| crystal | system | functional | remark | Ti 2p3/2 BE (vs. E_vac of the adsorbate-free surface, one-point calibration to experiment) [eV] |
|---|---|---|---|---|
| bare anatase TiO2(101) | surface Ti atom (bonded to 5 O, and to N of the adsorbate; 0.8 Å below the adsorbate-free surface's top heavy atom) beside intact adsorbed NF3, coverage 0.86 per nm² | r2SCAN ΔSCF on r2SCAN+rVV10 geometries | its lab check passed, but had no case like this; its calibration, in a metal, may not carry over; at best metastable, as a reacted form is lower; less sure for a transition metal in a compound | 463.32 |